AM05 gives Pd substituting for Au (site 1 of 3) in PtAu3 in Pmm2 (1 in 24) (remark: doubtful: it includes the strain energy of another functional's geometry) a substitution energy of -0.19 eV.
PET-OMat-S (machine-learned potential) predicts that a Sn atom occupying a Ga lattice site (site 2 of 2) in D022 HfGa3 in No. 139 (1 of 27 replaced) has a substitution energy of 0.32 eV.
BEEF-vdW gives Sb substituting for Cu in Sr2CuO3 in Immm (1 in 5) (remark: doubtful: it includes the strain energy of another functional's geometry) a substitution energy of -0.12 eV.
PET-OMat-S (machine-learned potential) predicts that a Ca atom occupying a La lattice site (15-fold site) in monoclinic La2Zn5Sn in No. 11 (1 of 8 replaced) has a substitution energy of 0.66 eV.
DFT-PBEsol gives an Al atom occupying a Zn lattice site in tetragonal MgAgZn2 in No. 139 (1 of 16 replaced) a substitution energy of 0.19 eV.
r2SCAN+D3(BJ)-ATM predicts that a Ti atom occupying a Hf lattice site in tetragonal HfZrO4 in No. 109 (1 of 4 replaced) has a substitution energy of 1.57 eV.
DFT-r2SCAN gives a Cr atom occupying an In lattice site in wolframite InNbO4 (1 of 4 replaced) a substitution energy of -0.91 eV.
r2SCAN+rVV10 predicts that a Ge atom occupying a Si lattice site in tetragonal MgNi2Si2 in No. 139 (1 of 10 replaced) has a substitution energy of 0.41 eV.
optB88-vdW predicts that a Sb atom occupying a Zr lattice site in 1T-ZrTe2 (1 of 9 replaced) (remark: doubtful: it includes the strain energy of another functional's geometry) has a substitution energy of 3.00 eV.
DFT-PBEsol predicts that Sb substituting for N (next to 2 Ge and 1 Hf) in HfGeN2O in Cm (1 in 14) has a substitution energy of 1.61 eV.
TM gives a W atom occupying a Nb lattice site in orthorhombic Nb2Pd in No. 69 (1 of 18 replaced) (remark: doubtful: it includes the strain energy of another functional's geometry) a substitution energy of 0.35 eV.
mBEEF predicts that a Cd atom occupying an In lattice site (11-fold site) in tetragonal CaPtIn5 in No. 123 (1 of 20 replaced) (remark: doubtful: it includes the strain energy of another functional's geometry) has a substitution energy of 0.12 eV.
r2SCAN+SOC gives a Cu atom occupying a Pd lattice site (8-fold site) in tetragonal MgY2Pd3Al4 in No. 115 (1 of 12 replaced) (remark: doubtful: it includes the strain energy of another functional's geometry) a substitution energy of 1.46 eV.
DFT-PBEsol gives an Ag atom occupying a Cd lattice site (site 2 of 2) in monoclinic CdZn2S3 in No. 8 (1 of 6 replaced) a substitution energy of 1.82 eV.
DFT-HSE06 gives a Mo substitutional in α-Sn in No. 227 (1 of 32 replaced) (remark: doubtful: it includes the strain energy of another functional's geometry) a substitution energy of 3.23 eV.
DFT-PBEsol predicts that a K atom occupying a Ca lattice site in scheelite-type CaMoO4 in No. 88 (1 of 4 replaced) has a substitution energy of 5.53 eV.